DFT results

crystal	case	method	Cu-Cl distance at the transition state (a bond that the reaction forms) [Å]	Cu-Cl distance at the transition state (a bond that the reaction breaks, shortest of 3) [Å]	Cu-Cl distance at the transition state (a bond that the reaction breaks, longest of 3) [Å]	lower bound on the transition state's imaginary frequency [cm-1]
Cu(100) at a terrace loading of 1.0 Cl/nm²	etch step *CuCl + *Cl → CuCl2(g) (the Cu is an adatom, and takes Cl from the terrace), in-plane supercell area: 1.01 nm2	r2SCAN+rVV10	2.65	2.42	2.69	40